{"compound": "ClNa(110) surface", "space_group": "Fm-3m", "system": "bulk cleaved between layers separated by 1.98 Å, 15.8 Å slab with Na and Cl in each outermost layer, after relaxation in the 1×1 cell, Na lying 1.90 Å inward of the outermost atom", "method": "r²SCAN", "out-of-plane displacement Δz from the bulk site (positive outward) [Å]": 0.08, "in-plane displacement from the bulk position [Å]": 0.00, "partial charge from Bader analysis [e]": 0.87, "minimum Na-Cl distance [Å]": 2.744}
{"compound": "gas-phase reaction HN(CH3)2 + cyclo[NHSiH2NHSiH2] → CH3N(CH3)SiH2NHSiH2NH2", "system": "second reactant: a molecular model of a silazane ring of two Si; surface modeled: silicon nitride", "method": "ωB97M-V//ωB97X-D3(BJ)", "remark": "not checked against measurements; a structure keeps a stray imaginary mode", "enthalpy of reaction at 298 K [kJ/mol]": -95.5, "molar Gibbs energy change on reaction at 100 °C and a pressure of 1 bar [kJ/mol]": -43.9, "molar Gibbs energy change on reaction at 200 °C and a pressure of 1 bar [kJ/mol]": -29.2, "molar Gibbs energy change on reaction at 300 °C and a pressure of 1 bar [kJ/mol]": -14.6, "molar Gibbs energy change on reaction at 400 °C and a pressure of 1 bar [kJ/mol]": -0.1}
{"compound": "(010) surface of non-polar orthorhombic (Pbcn) ZrO2", "system": "bare, lowest termination found", "method": "r2SCAN+rVV10", "remark": "not checked against measurements; the Pbcn crystal isn't quite a minimum", "surface energy [J/m²]": 2.83}
{"compound": "amorphous gallium-zinc oxide (2:1 Ga:Zn)", "system": "11 O atoms (those within 4 Å of the defect) at an O vacancy (charge 0; the missing O was bonded to 1 Ga and 2 Zn; nearest metals Zn at 1.3 Å, Ga at 1.8 Å, Zn at 2.8 Å, Ga at 3.0 Å and Zn at 3.1 Å)", "method": "r²SCAN", "remark": "not checked against measurements; a learned potential made the glass; includes a lasting rearrangement of the glass", "mean initial-state ΔEB(O 1s) relative to the same atoms with no defect [eV]": 0.01}
{"compound": "hexagonal SiC (4H, P6₃mc) with 3.0×10²¹ Sb atoms/cm³ occupying 6.25% of the C positions", "system": "charge-neutral periodic doping, hexagonal site bonded to 4 silicon atoms, cell fixed to the undoped r2SCAN lattice, dopant site symmetry 3m, no spin-orbit interaction", "method": "r²SCAN", "remark": "not checked against measurements; another form is close in energy, and other methods may prefer it; the conduction band edge is ill-defined", "doping-induced conduction band edge shift ΔEc for the lowest split level (majority spin) [eV]": -2.682, "spectral weight of the lowest level arising from conduction-band-edge splitting in the majority-spin channel [%]": 7, "dopant-induced energy shift of the second-lowest level arising from conduction-band-edge splitting in the majority-spin channel [eV]": -0.347, "spectral weight of the second-lowest level into which the conduction band edge splits (majority spin) [%]": 15, "shift on doping of the third-lowest level into which the conduction band edge splits (majority spin) [eV]": 0.094, "spectral weight of the third-lowest level into which the conduction band edge splits (majority spin) [%]": 34}
{"compound": "OH-terminated α-cristobalite SiO2(101) bearing 4.9 single Si–OH groups per square nanometer", "system": "N atom (in C16H42N4Zr; bonded to 2 C and Zr; one of 2 alike) of reacted Zr(NEt2)4 (turned into C16H42N4Zr (with H2 from the slab, on O)), coverage 0.61 × 10¹⁴ cm⁻²", "method": "PBEsol ΔSCF on r2SCAN+rVV10 geometries", "remark": "not checked against measurements; other products may be lower", "core-level N 1s binding-energy shift (relative to N bonded to 2 C and Zr in gaseous Zr(NEt2)4) [eV]": 0.83}
{"compound": "R3m InGaZnO4 with 25% of the Ga atoms replaced by Sn (3.1×10²¹ cm⁻³)", "system": "Ga and Zn ordered into separate layers, periodic impurities in the neutral charge state, lattice vectors from r2SCAN before doping, SOC off", "method": "r²SCAN", "remark": "not checked against measurements", "zone-folding-corrected Fermi velocity ratio vF(doped)/vF(undoped band)": 0.95, "spectral weight of the unfolded band at the Fermi surface [%]": 82, "site-projected band weight on Sn (Fermi surface) [%]": 15, "pre-doping band weight on the replaced atom at EF [%]": 4.3}
{"compound": "copper cluster (n = 6) on a bare WC(0001) substrate with an tungsten-terminated surface", "system": "energetically preferred flat adsorption geometry", "method": "r2SCAN+rVV10", "shortest Cu-Cu internuclear distance in the cluster [Å]": 2.52, "distance to the nearest surface W atom [Å]": 2.41, "Q_Bader of the cluster [e]": -1.41, "sum of the Hirshfeld spin moments of the cluster atoms [μ_B]": 0.0, "metal–support adhesion energy of the whole cluster, with the free cluster held in its adsorbed shape (positive if bound) [eV]": 13.40}
{"compound": "amorphous Si3N4 with 4.3 NH2 and 4.3 NH per nm²", "system": "reaction [CH3O3S]* + MoO2Cl2 → Cl* + [CH3O3S]MoO2Cl at a full inhibitor layer of methanesulfonic acid (bound by MeSO3H + NH2* → CH3SO3* + NH3; 3.4 per nm²), less one molecule per cell,, 1.16 nm² cell", "method": "r2SCAN+rVV10", "remark": "one patch of a glass that a learned potential made; the slab has a lower form", "r‡(Mo–O) for the reacting atoms [Å]": 2.67, "r‡(Cl–Si) for the reacting atoms [Å]": 2.21, "r‡(Mo–Cl) for the reacting atoms [Å]": 2.59, "r‡(O–Si) for the reacting atoms [Å]": 2.16}
{"compound": "dissociative (e,2e) reaction of gas-phase ScCl2I leading to neutral ScCl2 and the I⁺ ion", "method": "B2GP-PLYP-D3(BJ)//ωB97X-D3(BJ)", "remark": "not checked against measurements; includes a large, rough spin-orbit shift", "thermodynamic threshold (T = 0 K) [eV]": 14.17}
{"compound": "bare Ru(0001) slab", "system": "reaction Mo(NMe2)4 → Mo(NMe2)3* + NMe2* (Mo(NMe2)4 = tetrakis(dimethylamido)molybdenum), lateral cell area: 1.01 nm²", "method": "optB88-vdW//r2SCAN+rVV10", "remark": "not checked against measurements", "ΔE, separated reactants → adsorbed products [eV]": -4.52}
{"compound": "H-free amorphous silicon oxycarbide with 9 at.% C (Si42C10O64 model)", "system": "one triplet O2 molecule, at one cell's bottleneck, in a ring of 10 Si, 1 C and 9 O atoms, centred 2.35 Å from the nearest atom of the undisturbed glass, closest contact O to O 2.49 Å, at the transition state", "method": "r2SCAN+rVV10", "remark": "the glass is a bond-switching model; the search can miss sites where the gas takes an electron or reacts", "net charge of the molecule from Bader analysis [e]": -0.02, "ratio of the molecule's spin magnetic moment to its gas-phase value": 0.99, "bond length of the molecule [Å]": 1.226, "max. glass-atom displacement [Å]": 0.17, "glass-network distortion energy ΔE_dist [eV]": 0.11}
{"compound": "isolated neutral Hf atom", "system": "most stable of the spin-unrestricted solutions obtained", "method": "scalar-relativistic r2SCAN", "highest occupied orbital energy [eV]": -3.78}
{"compound": "subsurface interstitial H under the Si-terminated MnP-type RhSi(011) surface", "system": "axes b < a < c, 1.3 H atoms/nm², most stable site 2.15 to 4.3 Å deep", "method": "r2SCAN+rVV10 on rescaled rev-vdW-DF2 geometries", "remark": "the same calculation in rev-vdW-DF2 missed its lab check on pure metals", "E_abs = E(host + H) − E(host) − ½ E(H2, gas) [eV]": 0.63, "energy with respect to surface-adsorbed H [eV]": 0.96}
{"compound": "P substituting for Co at the coincidence interface of Si-terminated CoSi2(111) with N-terminated WC-type TaN(0001)", "system": "solute substitution for Co at a distance of 1.9 Å from the interface plane, one solute per 0.86 nm², 7:12 surface-cell coincidence, 10.9° rotation, strain on TaN -2.2% and -2.2%", "method": "r²SCAN", "remark": "not checked against measurements; an idealized interface, with no sites tried inside the TaN; a lower structure may exist; the clean interface may be only metastable", "energy of the segregated solute minus that of the solute on a substitutional site in bulk CoSi2 [eV]": -0.32}
{"compound": "Si2W", "space_group": "I4/mmm", "system": "point defect P(Si)", "method": "GGA-PBEsol", "remark": "not checked against measurements", "ΔEf relative to the most stable P site (W-rich limit set by E_f = 0 for a native defect) [eV]": 0.00, "ΔEf relative to the most stable P site (Si-rich limit set by E_f = 0 for a native defect) [eV]": 0.00, "formation energy relative to the most stable P site, at the midpoint of the chemical potential range [eV]": 0.00}
{"compound": "Hf atom in an interstitial position near the boundary between monoclinic HfO2(001) and amorphous SiO2", "system": "site in a-SiO2 at 1.1 Å from interface no. 2, coordinated by 5 O in the +4 state and by 6 O in the -2 state", "method": "HISS", "remark": "one site in one model; includes a wider rearrangement of the stack; the defect moves or rebonds away from this site; not converged with the cell's size; the same calculation in HSE06 missed its lab check", "+4/+2 transition energy with respect to the valence-band top of monoclinic HfO2 [eV]": 3.79}
{"compound": "gas-phase reaction B(OEt)3 → B(OEt)2 + OEt", "method": "a collision-limit estimate on ωB97M-V//PBE0-D3(BJ)", "remark": "not checked against measurements", "log10 of the upper-bound first-order rate constant (s⁻¹) in the high-pressure limit at 200 °C": -41.0, "log10 of the upper-bound first-order rate constant (s⁻¹) in the high-pressure limit at 300 °C": -30.1, "log10 of the upper-bound first-order rate constant (s⁻¹) in the high-pressure limit at 400 °C": -22.4}
{"compound": "isolated Li atom on suspended single-layer h-BN with a V_B defect whose 3 nearest-neighbour atoms are replaced by O", "system": "adsorption configuration, supercell of 71 atoms excluding the adatom", "method": "HSE06+rVV10 on r2SCAN+rVV10 geometries", "HOMO energy referenced to vacuum at the atom-bearing face [eV]": -2.42, "energy of the lowest unoccupied state referenced to the atom-side vacuum level [eV]": -1.81}
{"compound": "uncovered (110) surface of TiO2 in the rutile structure", "system": "etch step ClF3(g) → ClF2 (on 1 O) + F (on 1 Ti) (ClF3 breaking its Cl-F bond), lateral cell area of 1.15 nm²", "method": "RPBE//r2SCAN+rVV10", "remark": "not checked against measurements; sensitive to the slab's thickness", "reactant adsorption energy before reaction (negative means binding) [eV]": 0.10, "reaction energy relative to the separated reactants [eV]": -0.87}
{"compound": "isolated neutral H–Pd atom pair", "system": "energies in the center-of-mass system, collision at zero impact parameter, lowest state found", "method": "scalar-relativistic PBE0", "remark": "not checked against measurements", "closest-approach distance at 1000 eV [Å]": 0.1922, "closest-approach distance at 3000 eV [Å]": 0.1032}
{"compound": "single interstitial Si atom in a-Ti42C17N41", "system": "initial guess: largest voids, structure relaxed, mean across sites", "method": "r²SCAN", "remark": "a learned potential made the glass", "Bader charge of Si at the saddle point of the lowest-barrier hop [e]": 2.03, "QTAIM atomic volume of Si at the saddle point of the hop with the smallest migration barrier [Å³]": 10.0, "magnetic moment of Si at the saddle point of the lowest-barrier hop [μ_B]": 0.0, "closest-atom distance from Si at the transition state of the lowest-barrier diffusion hop [Å]": 1.76}
{"compound": "amorphous oxide with a metal composition of In:Ga:Zn = 5:1:6", "system": "Zn atom (bonded to 4 O; 1.90 Å from the defect) at an O vacancy holding one H (charge -1; as H on metal; the missing O was bonded to 1 In, 1 Ga and 2 Zn; nearest metals Zn at 1.9 Å, Ga at 1.9 Å, In at 2.2 Å, Zn at 2.3 Å and Zn at 3.4 Å)", "method": "LAK on r2SCAN geometries", "remark": "such values missed their lab check; a learned potential made the glass; it may ionize in a larger cell; metals trap two of the electrons, and in HSE06 such forms are almost never as stable as charge +1; the sign means little, as η is near 1", "⁶⁷Zn NMR quadrupolar coupling parameter C_Q [MHz]": 35.9}
{"compound": "acid dissociation [WO(OH)3(H2O)2] ⇌ [WO(OH)4(H2O)]⁻ + H⁺ in water", "method": "ωB97M-V/SMD//B3LYP-D4 with 12 explicit outer waters", "remark": "this method missed its lab check; the method's mean absolute error on like measurements is 1.6 log units", "ionisation constant pKa at 25 °C": 5.8, "standard Gibbs free energy change for the reaction at 25 °C [kJ/mol]": 33.3}
{"compound": "aqueous conversion of [Fe(CN)2(H2O)4]⁺ (octahedral, sextet, ligand bound by 2 C) to [Fe(CN)(HCN)(OH)(H2O)3]⁺ (octahedral, sextet, ligand bound by 1 C and 1 N, protonated at C)", "system": "balanced by liquid water; ligand, in any protonation state: cyanide", "method": "r2SCAN-D4/SMD//B3LYP-D4 with no outer waters", "remark": "not checked against measurements", "standard ΔG at 25 °C [kJ/mol]": -17.2}
{"compound": "gaseous PEt3", "system": "name: triethylphosphine", "method": "ωB97M-V without VV10//ωB97X-D3(BJ)", "remark": "not checked against measurements", "average static electronic dipole polarizability [Å³]": 15.7}
{"compound": "gaseous Ir(O2CH)", "system": "name: (formato)iridium", "method": "binary-encounter-Bethe (BEB) theory on Hartree-Fock orbitals with an ωB97M-V threshold", "remark": "not checked against measurements; Hartree-Fock's electronic state may differ from DFT's; a ground state's spin is unsure", "total ionization cross section at an incident electron energy of 70 eV [Å²]": 10.8, "total ionization cross section at an incident electron energy of 100 eV [Å²]": 10.8, "total ionization cross section at an incident electron energy of 200 eV [Å²]": 9.01, "total ionization cross section at an incident electron energy of 500 eV [Å²]": 5.54, "total ionization cross section at an incident electron energy of 1000 eV [Å²]": 3.42}
{"compound": "Ge-doped polar orthorhombic (Pca2_1) ZrO2 with Ge on 6.25% of the cation sites and uncompensated vacancies on 3.12% of the O sites", "system": "at zero stress, single quasirandom Zr30Ge2O62 supercell without domain walls, tensor axes: 1 long axis, 3 along P (P = 0 in fluorite)", "method": "r2SCAN+rVV10", "remark": "not checked against measurements", "stiffness coefficient C11 [GPa]": 312, "stiffness coefficient C22 [GPa]": 328, "stiffness coefficient C33 [GPa]": 312, "stiffness coefficient C23 [GPa]": 97, "stiffness coefficient C13 [GPa]": 77, "stiffness coefficient C12 [GPa]": 108}
{"compound": "low-density amorphous InGaZnO4 (5.24 g/cm³)", "system": "O atom (bonded to 2 Ga and 1 Zn at 1.83 to 1.97 Å), melt-quench model no. 5, without defects", "method": "r2SCAN with semicore states", "remark": "such values missed their lab check; a learned potential made the glass", "¹⁷O C_Q [MHz]": 4.74}
{"compound": "zinc blende AlN with Yb on 8.33% of the cation sites", "system": "stress-free, one quasi-random Al44Yb4N48 cell", "method": "LDA", "remark": "not checked against measurements", "energy relative to the wurtzite phase [meV per formula unit]": 56.9}
{"compound": "RhCl(PF3)2 on Rh(111) with 5.7 preadsorbed NH per nm²", "system": "simulation cell of 1.57 nm² in the surface plane", "method": "rev-vdW-DF2", "remark": "this method missed its lab check on clean surfaces; it may split as it lands", "adsorption energy difference from the bare surface (positive if weaker) [eV]": 0.22}
{"compound": "the gas-phase reaction La(iPr)3 → LaH(iPr)2 + propene", "method": "PBE0-D3(BJ)", "remark": "not checked against measurements; the saddle lies below the separated products", "enthalpy of activation at 298 K (one step) [kJ/mol]": 70.3, "ΔS^‡ for one step at 298 K, 1 bar [J/(mol K)]": -2}